PbSi5Ge6 [P3m1], +3% uniaxial strain parallel to [0001]
functional: r²SCAN
V/N: 23.2 Å3/atom

SrCa2F6 [P-3m1]
functional: r²SCAN
formation energy per atom: -4.23 eV per atom

B2NP [Ima2]
functional: GGA-PBEsol
remark: doubtful: it includes the strain energy of another functional's geometry
total-energy difference E − E(ordered R3m): -13.58 meV/atom

GaAlNAs [Pmm2], +0.75% uniaxial strain parallel to [100]
functional: r²SCAN
V/N: 16.1 Å3/atom